Computed values

According to MACE-MPA-0 (machine-learned potential), ilmenite-type ZnSnO3 [R-3] has a total energy with respect to the R32 structure of -7.21 meV/atom.